Computed values

formula, case, theory, remark, result
hydrogen-passivated Ge(100)-2×1 surface with one hydrogen atom on each dimer atom, "etch step (*Ge)2(*GeH)GeH + H2O(g) + H2O(g) → (*Ge)2(*GeH)Ge(OH) + H2(g) + H2O(g) (H2O replacing H, with a second H2O as the proton's relay), simulation box with 1.28 nm² in-plane area", r2SCAN+rVV10, -, "Ge-O distance at the transition state (a bond that the reaction forms) 1.94 Å; O-H distance at the transition state (a bond that the reaction forms) 1.12 Å; H-H distance at the transition state (a bond that the reaction forms) 1.11 Å; O-H distance at the transition state (a bond that the reaction breaks, shorter of two) 1.15 Å; O-H distance at the transition state (a bond that the reaction breaks, longer of two) 1.31 Å; germanium–hydrogen separation in the transition state for the bond that breaks 1.82 Å"
Si0.5Ge0.5(100) 2×1 with a single H bonded to each dimer atom, "etch step (*Ge)2(*SiH)GeH + H2O(g) → (*Ge)(*SiH)GeH(OH) + *GeH (H2O breaking the Ge-Ge back bond), periodic surface cell, 1.22 nm² in area", r2SCAN+rVV10, one random arrangement of the alloy, "Ge-O separation at the saddle point (bond formed in the reaction) 1.93 Å; Ge-H separation at the saddle point (bond formed in the reaction) 1.84 Å; interatomic O-H distance in the activated complex (bond cleaved by the reaction) 1.18 Å; Ge-Ge distance at the transition state, a bond that the reaction breaks 3.48 Å; lower bound for the TS imaginary mode (magnitude) 654 cm-1"